Calculated properties

When gaseous Ta(NMe2)3 (name: tris(dimethylamido)tantalum) is calculated with ωB97M-V without VV10//ωB97X-D3(BJ) (remark: not checked against measurements), the isotropic static electronic polarizability is 25.3 Å³.

When gaseous AlMe3(py) (name: trimethyl(pyridine)aluminium) is calculated with ωB97M-V without VV10//ωB97X-D3(BJ) (remark: not checked against measurements), the isotropic static electronic polarizability is 19.4 Å³.

When gaseous SbF3 (name: antimony trifluoride) is calculated with ωB97M-V without VV10//ωB97X-D3(BJ) (remark: not checked against measurements), the isotropic static electronic polarizability is 5.43 Å³.

When gaseous AlMe2Br (name: bromodimethylaluminium) is calculated with ωB97M-V without VV10//ωB97X-D3(BJ) (remark: not checked against measurements), the isotropic static electronic polarizability is 10.9 Å³.

We ran ωB97M-V without VV10//ωB97X-D3(BJ) on gaseous SiMe2(OMe)2 (name: dimethoxydimethylsilane) (remark: not checked against measurements) and found that its isotropic static electronic polarizability is 12.3 Å³.

When gaseous HfCl3(OAc) (name: (acetato)trichlorohafnium) is calculated with ωB97M-V without VV10//ωB97X-D3(BJ) (remark: not checked against measurements), the isotropic static electronic polarizability is 16.1 Å³.

We ran ωB97M-V without VV10//ωB97X-D3(BJ) on gaseous VI4 (name: vanadium tetraiodide) (remark: not checked against measurements) and found that its isotropic static electronic polarizability is 28.1 Å³.

We ran ωB97M-V without VV10//ωB97X-D3(BJ) on gaseous ScCp (name: (cyclopentadienyl)scandium) (remark: not checked against measurements) and found that its isotropic static electronic polarizability is 24.1 Å³.

We ran ωB97M-V without VV10//ωB97X-D3(BJ) on gaseous RhCl (name: rhodium monochloride) (remark: not checked against measurements) and found that its isotropic static electronic polarizability is 7.90 Å³.

When gaseous InMe(tBu) (name: (tert-butyl)(methyl)indium) is calculated with ωB97M-V without VV10//ωB97X-D3(BJ) (remark: not checked against measurements), the isotropic static electronic polarizability is 17.8 Å³.

We ran ωB97M-V without VV10//ωB97X-D3(BJ) on gaseous Li(O2CH) (name: (formato)lithium) (remark: not checked against measurements) and found that its isotropic static electronic polarizability is 3.95 Å³.

We ran ωB97M-V without VV10//ωB97X-D3(BJ) on gaseous WOS (name: oxosulfidotungsten) (remark: not checked against measurements; a ground state's spin is unsure; spin-contaminated) and found that its isotropic static electronic polarizability is 11.4 Å³.

We ran ωB97M-V without VV10//ωB97X-D3(BJ) on gaseous Rh(hfac) (name: (hexafluoroacetylacetonato)rhodium) (remark: not checked against measurements; a ground state's spin is unsure) and found that its isotropic static electronic polarizability is 15.3 Å³.

When gaseous Si(OMe)3(OCH2CF3) (name: trimethoxy(2,2,2-trifluoroethoxy)silane) is calculated with ωB97M-V without VV10//ωB97X-D3(BJ) (remark: not checked against measurements), the isotropic static electronic polarizability is 15.1 Å³.

When gaseous RuCp(allyl) (name: (allyl)(cyclopentadienyl)ruthenium) is calculated with ωB97M-V without VV10//ωB97X-D3(BJ) (remark: not checked against measurements), the isotropic static electronic polarizability is 18.0 Å³.

We ran ωB97M-V without VV10//ωB97X-D3(BJ) on gaseous CH2NHMe (name: methylaminomethyl radical) (remark: not checked against measurements) and found that its isotropic static electronic polarizability is 6.07 Å³.

When gaseous ZnCl2(CO) (name: carbonyldichlorozinc) is calculated with ωB97M-V without VV10//ωB97X-D3(BJ) (remark: not checked against measurements), the isotropic static electronic polarizability is 9.63 Å³.

We ran ωB97M-V without VV10//ωB97X-D3(BJ) on gaseous Rh(hfac)(CO)2 (name: dicarbonyl(hexafluoroacetylacetonato)rhodium) (remark: not checked against measurements) and found that its isotropic static electronic polarizability is 20.4 Å³.

When gaseous RhMe (name: methylrhodium) is calculated with ωB97M-V without VV10//ωB97X-D3(BJ) (remark: not checked against measurements; a ground state's spin is unsure), the isotropic static electronic polarizability is 8.30 Å³.

When gaseous MgClBr (name: bromochloromagnesium) is calculated with ωB97M-V without VV10//ωB97X-D3(BJ) (remark: not checked against measurements), the isotropic static electronic polarizability is 8.63 Å³.

When gaseous TaCl5(C2H4) (name: pentachloro(ethylene)tantalum) is calculated with ωB97M-V without VV10//ωB97X-D3(BJ) (remark: not checked against measurements), the isotropic static electronic polarizability is 21.2 Å³.

When gaseous RuCp(dmpd) (name: (cyclopentadienyl)(2,4-dimethylpentadienyl)ruthenium) is calculated with ωB97M-V without VV10//ωB97X-D3(BJ) (remark: not checked against measurements), the isotropic static electronic polarizability is 24.3 Å³.

We ran ωB97M-V without VV10//ωB97X-D3(BJ) on gaseous WO2(NH2)2 (name: diamidodioxotungsten) (remark: not checked against measurements) and found that its isotropic static electronic polarizability is 9.36 Å³.

We ran ωB97M-V without VV10//ωB97X-D3(BJ) on gaseous TiEtCl2 (name: dichloro(ethyl)titanium) (remark: not checked against measurements) and found that its isotropic static electronic polarizability is 13.2 Å³.